formula	case	theory	result
SiCl adsorbed on Si-terminated MnP-type RhSi(011) (axes b < a < c)	-	rev-vdW-DF2	minimum bond length from adsorbed-species silicon to surface rhodium 2.41 Å; minimum Si(ads)-Si(surf) bond distance 2.51 Å; length of the Si–Cl bond in the adsorbed state 2.09 Å
trisilylamine adsorbed on bare Rh(111)	coverage 1.01 per nm², reacted: split into Si3NH3 (on Rh) and 6 × H (on Rh), 6 Si-H bonds opened	r2SCAN+rVV10	min. d(Si–Rh), adsorbate Si to surface Rh 2.30 Å; min. d(N–Rh), adsorbate N to surface Rh 2.20 Å; min. d(H–Rh), adsorbate H to surface Rh 1.78 Å